{"compound": "alpha-GaN", "system": "defect pair of Sc on the Ga site and Fe on the Ga site, charge 0, spin 5/2, about C1 symmetry, nucleus: Ga with 4 N at 1.93 to 1.96 Å, 3.24 Å from the atom with the most spin", "method": "HSE06 hybrid DFT", "remark": "the isotropic part lacks core polarization", "isotropic hyperfine parameter a(⁶⁹Ga) [MHz]": 7.63, "b(⁶⁹Ga) (axial hf term, A∥ = a + 2b) [MHz]": 0.98}
{"compound": "monoclinic Ga2O3", "system": "defect pair of Zn on the Ga site and Ti on the Ga site, charge +1, spin 1/2, on the Ga site with 4 O at a mean 1.84 Å and the Ga site with 6 O at a mean 2.00 Å, about C1 symmetry, nucleus: Ga with 4 O at 1.82 to 1.87 Å, 3.24 Å from the atom with the most spin", "method": "r2SCAN on HSE06 geometries", "remark": "the isotropic part lacks core polarization; in a test radical the isotropic part was over 25% off the all-electron value", "isotropic hyperfine parameter a(⁶⁹Ga) [MHz]": -31.3, "b(⁶⁹Ga) (axial hf term, A∥ = a + 2b) [MHz]": 0.73}